Cl₂LiNa(112̄0) surface in R3̄m, 9.4 Å film
functional: DFT-r2SCAN
calculated minimum direct energy gap: 5.448 eV

Al₂As₂GaP in P3m1
functional: GLLB-SC
calculated minimum direct energy gap: 2.373 eV